Calculated properties

Compound	Space group	Case	Theory	Remark	Result
Pb$_{2}$HfSnO$_{6}$	Pmm2, #25	-	HSE06	-	computed band gap 3.47 eV
ordered W$_{0.25}$Mo$_{0.75}$Te$_{2}$	P$\bar{6}$m2, #187	-	rev-vdW-DF2	doubtful	orientationally averaged effective hole mass (harmonic average) 1.615 m_e
Mg3CuO4	C2/m	-	PBE	-	⟨d⟩ from the Cu site to its 6 NNs 2.170 Å
SnSSe	P$\bar{6}$m2, #187	-	PBE+D3(BJ)	-	mean atomic volume 22.9 Å³ per atom
MgTl$_{2}$As$_{2}$	R$\bar{3}$m, #166	-	PBE+D3(BJ)	doubtful; without LO-TO splitting	top zone-centre optical mode 316 1/cm
TiGe$_{3}$O$_{8}$	C2/m, #12	+1% (010) biaxial strain	r²SCAN+rVV10	-	orientationally averaged effective hole mass (harmonic average) 1.485 m_e
CsAlMo$_{2}$O$_{8}$	P$\bar{3}$m1, #164	at p = 1.5 GPa	HSE06@PBE	-	computed band gap 5.76 eV
CoCu	P63/mmc	-	MEAM (force field)	-	mean atomic volume 11.6 Å³ per atom
Cd2STe	P-4m2	-	Stillinger-Weber (force field)	-	wavenumber of the lowest-lying optical phonon at the Brillouin zone centre (negative if imaginary) 101.2 1/cm
Cu2WS4	-	sheet, +4% uniaxial strain in its plane, at right angles to a shortest lattice vector	PW91+U	-	ionization energy 5.99 eV
SbVTe4	P-6m2	-	LDA	-	electronic density of states near the Fermi level (within about 0.2 eV) 0.661 states/eV per atom; degree of spin polarisation around E$_{F}$ -23.91 %; highest spin moment of any atom 0.724 μ_B
GeSi4C4Sn	Imm2	-	r²SCAN	-	electronic density of states near the Fermi level (within about 0.2 eV) 0.087 states/eV per atom